Computed values

Calculations on Ca4Ag2AuBi [R-3m] with r2SCAN meta-GGA yield an atomic volume of 26 Å^3/atom.